{"compound": "In_Si close to the interface of the a-SiO₂/a-InGaZnO₄ heterostructure, model no. 2", "system": "d = 5.7 Å from interface 1 into a-SiO₂, local coordination 4 × O", "method": "HISS", "remark": "one site in one model; the same calculation in HSE06 missed its lab check", "(0/-1) charge transition level above the VBM of amorphous InGaZnO₄ [eV]": 0.90}
{"compound": "substitutional Zn on an Al site near the amorphous Al₂O₃/amorphous InGaZnO₄ interface", "system": "d = 0.4 Å from interface 2 into a-Al₂O₃, local coordination 4 × O", "method": "HSE06", "remark": "one site in one model; a metastable level; not converged with the cell's size; this method missed its lab check", "(0/-1) charge transition level above the VBM of amorphous InGaZnO₄ [eV]": 1.14, "EC − Et (0/-1, a-InGaZnO₄) [eV]": 1.49, "(0/-1) charge transition level above the VBM of amorphous Al₂O₃ [eV]": 0.99, "EC − Et (0/-1, a-Al₂O₃) [eV]": 4.45}
{"compound": "near-interfacial V_O defect (neighbor substitution: 2 Hf → 2 Al) in the all-amorphous HfO₂/InGaZnO₄ heterostructure", "system": "at a depth of 0.0 Å in amorphous HfO₂ from interface 1", "method": "TASK", "remark": "one site in one model; a metastable level in HSE06; the glass itself may hold the carrier; the defect moves or rebonds away from this site; involves a charge at which the stack's own anions bond to each other; an unsure charge correction; the same calculation in HSE06 missed its lab check", "(+2/+1) charge transition level above the VBM of amorphous InGaZnO₄ [eV]": 0.44}